Calculated properties

Al3Ge2SiSr3Zn6 in C2, No. 5 was studied in MS0 (remark: doubtful: it includes the strain energy of another functional's geometry), where its energy of formation equals -0.3 eV/atom.
C4Ta3 in Immm, No. 71 was studied in PBEsol (remark: doubtful: the cell's symmetry or starting geometry may have kept it from a lower structure), where its energy of formation equals 0.3 eV/atom.
Within LDA, InMn2Rh3 in P4/mmm, No. 123 (remark: doubtful: it includes the strain energy of another functional's geometry) is found to have an energy of formation of 0.0 eV/atom.
Within MS-B86bl, C2CuTb in Amm2, No. 38 (remark: doubtful: it includes the strain energy of another functional's geometry) is found to have an energy of formation of 0.0 eV/atom.
Within PET-OMat-S (machine-learned potential), FeNb6Pd in Pm-3, No. 200 is found to have an energy of formation of -0.1 eV/atom.
NiCu2 in Cmcm was studied in HSE06, where its energy of formation equals 0.1 eV/atom.
Al2TaZn in P4/mmm, No. 123 was studied in vdW-DF3-opt2, where its energy of formation equals -0.2 eV/atom.
Ag3Co3Cu in Cm, No. 8 was studied in PBEsol, where its energy of formation equals 0.3 eV/atom.
Within r²SCAN+D3(BJ)+SOC, Al6AsBi2Ti15 in Fmmm, No. 69 (remark: doubtful: it includes the strain energy of another functional's geometry) is found to have an energy of formation of -0.4 eV/atom.
Within HSE06, trirutile O6Ta2V (remark: not the ground state) is found to have an energy of formation of -2.9 eV/atom.
Within PBEsol, Li3CuCl4 in R3m is found to have an energy of formation of -1.5 eV/atom.
Within HSE06+D3(BJ), C22H25Br2NO2S2Pb in P-1, No. 2 (remark: doubtful: the cell isn't fully relaxed) is found to have an energy of formation of -0.1 eV/atom.
AgAuNa2Te2 in Amm2, No. 38 was studied in r²SCAN+SOC (remark: doubtful: it includes the strain energy of another functional's geometry), where its energy of formation equals -0.6 eV/atom.
Within MACE-MPA-0 (machine-learned potential), As4Ga7P3 in R3m, No. 160 is found to have an energy of formation of -0.4 eV/atom.
Ag5Si in Amm2, No. 38 was studied in r2SCAN, where its energy of formation equals 0.2 eV/atom.
Ag2Cu4Ir in Imm2, No. 44 was studied in SOGGA, where its energy of formation equals 0.2 eV/atom.
Within PBEsol, Mn4Ni4PdPt in P4/m, No. 83 is found to have an energy of formation of -0.1 eV/atom.
MoTe4V2 in C2/m, No. 12 was studied in PET-OMat-S (machine-learned potential), where its energy of formation equals -0.2 eV/atom.
Al6Cu2PtRu in P3m1, No. 156 was studied in MACE-MPA-0 (machine-learned potential), where its energy of formation equals -0.5 eV/atom.
HfCoGa5 in P4/mmm was studied in BEEF-vdW, where its energy of formation equals -0.3 eV/atom.
Al2N2NbTi3 in P3m1, No. 156 was studied in LDA (remark: doubtful: it includes the strain energy of another functional's geometry), where its energy of formation equals -1.3 eV/atom.
Within r²SCAN+rVV10, Se4VW in Cmm2, No. 35 is found to have an energy of formation of -0.7 eV/atom.
Within PET-MAD-S 1.6 (machine-learned potential), CSY2 in R-3m, No. 166 is found to have an energy of formation of -1.6 eV/atom.
Within LDA, CaGe2Rh3 in P6/mmm, No. 191 is found to have an energy of formation of -0.7 eV/atom.